hexagonal cesium magnesium chloride(11$\bar{2}$0) surface in P6$_3$/mmc, 11.2 Å film by PBEsol => ionization potential 6.62 eV